First-principles data

Calculations on monoclinic C<sub>10</sub>H<sub>12</sub>BrNO<sub>3</sub>S [No. 4] with r2SCAN+rVV10 yield a mean Bader basin volume V<sub>Bader</sub> of C of 9.8 Å^3, a mean Bader basin volume V<sub>Bader</sub> of H of 6.4 Å^3, a mean Bader basin volume V<sub>Bader</sub> of O of 16.9 Å^3, a mean Bader basin volume V<sub>Bader</sub> of N of 11.6 Å^3, a mean Bader basin volume V<sub>Bader</sub> of S of 5.5 Å^3 and a mean Bader basin volume V<sub>Bader</sub> of Br of 34.8 Å^3.